ScRu₂P₂ (scandium ruthenium phosphide) (I4/mmm), (100) facet, 4.0 Å slab
functional: r²SCAN
density of electronic states g(E) within roughly 0.2 eV on either side of the Fermi level: 0.781 states/eV per atom